Computed values

At the r2SCAN level, a (010)-oriented surface of HfCrSi in Pnma, no. 62 (5.1 Å slab) (remark: doubtful) shows an E_surf of 2.20 J/m2.

According to HSE06, a (10-10)-oriented surface of Mg6MnGa2 in P-62m, no. 189 (20.8 Å slab) (remark: not the ground state) has a WF of 3.82 eV.

At the r2SCAN level, Zr3W3C5 in Cm shows a ΔHf of -0.55 eV atom⁻¹.

According to r2SCAN, K2Ni4Te3Se in Amm2 has a ΔHf of -0.48 eV atom⁻¹.

At the HSE06 level, a neutral indium-on-selenium antisite defect (In_{Se}) (3-fold site) in YInSe2 in R3m, no. 160 (28 atoms/cell) (remark: doubtful: a label or description may not fit the structure that was computed) shows a calculated largest gap near EF of 0.607 eV.

According to MACE-MPA-0 (machine-learned potential), NaRhS2 in P-3m1, no. 164 has a Voigt–Reuss–Hill shear modulus of 22.94 GPa, a Young's modulus (Voigt–Reuss–Hill average) of 58.92 GPa, an elastic stiffness c11 of 112.8 GPa, an elastic stiffness c12 of 29.42 GPa, an elastic stiffness c13 of 21.11 GPa and an elastic stiffness c33 of 61.05 GPa.

According to HSE06, Sr6Pt2Au in P-31m (remark: doubtful: it includes the strain energy of another functional's geometry) has a ΔHf of -0.63 eV atom⁻¹.

At the HSE06 level, the (100) surface of CsHg2InSe4 in I222 (13.7 Å film) shows an average nearest-neighbor distance of 2.631 Å, a film thickness measured between the outermost atomic centers of 13.71 Å and a smallest interatomic separation of 2.436 Å.

According to HSE06, CaLa4Ag5 in P4/mmm, no. 123 has a calculated band gap of 0.00 eV.

At the r²SCAN+D3(BJ) level, a neutral niobium-on-palladium antisite defect (Nb_{Pd}) (site 3 of 4) in YNb2Pd9 in P4/mmm, no. 123 (24 atoms/cell) shows a DOS near EF (about ±0.4 eV) of 0.465 states/eV per atom.

According to r2SCAN, a ruthenium-on-aluminum substitution (Ru_{Al}) (site 1 of 2) in D022 TaAl3 in I4/mmm, no. 139 (1-in-27 replacement) has a DOS near EF (about ±0.4 eV) of 0.306 states/eV per atom.

According to rMS-RPBEl, a neutral vacancy on the platinum sublattice (V_{Pt}) (site 3 of 4) in ordered PtGe0.5Si0.5 in Pmc2_1, no. 26 (32-site supercell, all Δμ = 0 relative to the elemental phases) (remark: doubtful: it includes the strain energy of another functional's geometry) has a ΔEf of 1.80 eV.

According to HSE06, a (100) film of LaAgAsF (about 8 Å thick (on the ordered crystal's own axes)) has a calculated minimum vertical band gap of 0.315 eV.

According to HSE06, In4SbTe3 in I4/mmm, no. 139 has a DOS near EF (about ±0.4 eV) of 0.310 states/eV per atom.

At the PBEsol level, H2FePO5 in C2/c, no. 15 (remark: not the ground state; doubtful) shows a calculated largest gap near EF of 0.350 eV.

According to PBEsol, a (100)-oriented surface of NaAgIn2Te4 in I-42m, no. 121 (16.0 Å slab) has an ionization potential (IP) of 4.68 eV.